Computed values

DFT (r2SCAN) gives Li2MgTiSe4 in I-4 (remark: without LO-TO splitting) a maximum zone-center phonon frequency (no LO-TO splitting) of 349 cm^-1.

DFT-PBEsol predicts that the Sr-Ag-Mg compound Sr₂AgMg in Amm2 has an E_f of -0.14 eV/atom.

DFT-PBEsol predicts that Au₆Rb₂Se₃S in Cm has an atomic volume of 27.8 Å3/atom.

DFT-PBEsol gives lanthanum iridium telluride (La₂IrTe) in R3̄m (remark: without LO-TO splitting) a maximum zone-center phonon frequency (no LO-TO splitting) of 150 cm^-1.

DFT-PBEsol gives B₇N₅As₂ in I4̄m2 an electronic density of states near the Fermi level (within about 0.4 eV) of 0.054 states/eV per atom.

rev-vdW-DF2 gives CsTlGeCl5Br in Imm2 an atomic volume of 28.9 Å3/atom.

DFT-PBEsol predicts that magnesium scandium vanadium nitride (MgScV₂N) in P4/mmm has an incompressibility of 151 GPa.

DFT-PBEsol gives ZrTe₂ (zirconium(IV) telluride) in Fd3̄m an atomic volume of 29.8 Å3/atom.

hybrid DFT (HSE06) gives lead titanium oxide (Pb₂Ti₃O₈) in C2/m a lattice parameter a of 12.79 Å, a lattice parameter b of 5.976 Å, a cell parameter along the c axis of 5.130 Å, a crystal density of 6.176 g/cm^3, an average nearest-neighbor distance of 1.987 Å and a β angle of the conventional unit cell of 109.8 °.

BLYP predicts that Cd₂BaC₃N₆ in C2/m has an atomic volume of 16.4 Å3/atom.

Experimentally, unstrained SnO2 (rutile, P42/mnm) has a band gap of 3.7 eV. DSH gives rutile SnO2 in P42/mnm (+2.4% uniaxial strain along [100]) a calculated band gap of 4.06 eV.

r²SCAN+D3(BJ) predicts that Cd₆SSe₅ in P3m1 has an atomic volume of 27.8 Å3/atom.